RPBE at r2SCAN's lattice predicts that the nitrogen–tantalum complex (N_O–Ta_Hf) in ordered Hf0.5Zr0.5O2 in Pc, #7 (orthorhombic (polar), (001) planes occupied alternately by Hf and Zr, defect charge 0, O site with CN = 4, C1 local symmetry) has a bond length r(N–Ta) in the defect centre of 1.991 angstrom.
PBEsol at r2SCAN's lattice gives N on O's site next to Ta on Zr's site in monoclinic ZrO2 in P21/c (charge 0, at a 4-fold site of O, C1 symmetry) a bond length r(N–Ta) in the defect centre of 1.991 angstrom.